Calculated properties

LAK on r²SCAN geometries predicts that an In atom (bonded to 6 O at 2.06 to 2.42 Å) in amorphous InGaZnO4 of low density (5.53 g/cm³) (defect-free, quenched sample 7) (remark: such values missed their lab check, which had only other elements; a learned potential made the glass) has a quadrupole coupling C_Q of ¹¹⁵In of -226 MHz. TASK gives an O vacancy near the interface of amorphous HfO2 on amorphous In2O3 (6.5 Å into the amorphous In2O3 from interface 1, at a site bonded to 4 In) (remark: one site in one model; a charge may be bound only by the small cell; a lower structure may be missing; the same calculation in HSE06 missed its lab check) an effective correlation energy U (charge +1) of -0.40 eV. r²SCAN predicts that the 10 O atoms (those within 4 Å of the defect) at interstitial H (charge -1; as H on metal; nearest metals In at 1.9 Å, In at 2.0 Å, Zn at 3.1 Å, Zn at 3.2 Å and In at 3.3 Å) in amorphous 2:1:2 indium-gallium-zinc oxide (remark: not checked against measurements; a learned potential made the glass; the structure isn't a minimum in HSE06; usually not the lowest form at this charge; without the cell's charged background, about 0.2 eV higher per unit of positive charge) has a mean initial-state O 1s binding-energy shift (relative to the same atoms without the defect) of -0.03 eV. HSE predicts that the point defect Ni_i in monoclinic HfO2 (space group P21/c) (charge +1, spin 1/2, about Ci symmetry, nucleus: Hf with 7 O at 2.08 to 2.24 Å and 1 Ni at 2.48 Å, 2.48 Å from the atom with the most spin, mean of 2 alike) (remark: hardly checked against measurements for such a metal; the isotropic part lacks core polarization) has an isotropic ¹⁷⁷Hf hyperfine coupling a of -8.81 MHz and an axial ¹⁷⁷Hf hyperfine coupling b (A∥ = a + 2b) of -0.68 MHz. PBEsol on r²SCAN geometries gives K on Ti's site in amorphous Ti42C17N41 (mean over sites) (remark: not checked against measurements; a learned potential made the glass) a substitution energy (against bulk K and bulk Ti) of 5.51 eV. DFT-LDA predicts that polar orthorhombic (Pca21) HfO2 with Al on 3.12% of the cation sites and Nb on 3.12% of the cation sites (stress-free, one quasi-random Hf30AlNbO64 cell, single domain, axis 1 the long one and 3 along the polarization as counted from fluorite) (remark: not checked against measurements) has an elastic constant C11 of 410 GPa, an elastic constant C22 of 411 GPa, an elastic constant C33 of 402 GPa, an elastic constant C23 of 138 GPa, an elastic constant C13 of 126 GPa and an elastic constant C12 of 161 GPa. PBEsol on HSE06 geometries predicts that the point defect Hf_Al in α-Al2O3 (charge 0, spin 1/2, about C3 symmetry, nucleus: Al with 6 O at 1.84 to 1.97 Å, 3.62 Å from the atom with the most spin, mean of 3 alike) has a quadrupole coupling eQVzz/h of ²⁷Al of 2.21 MHz and a net spin on the atom (in its Voronoi cell) of 0.002 electrons. r²SCAN on r²SCAN+rVV10 geometries predicts that an N atom (in C6H17N3Si; bonded to 2 C and Si) of reacted SiH(NMe2)3 (split into C6H18N3Si (on W) and H (on W)) on bare W(110) (coverage 0.88 per nm²) (remark: other products may be lower) has a Bader charge of N (ground state) of -1.54 e.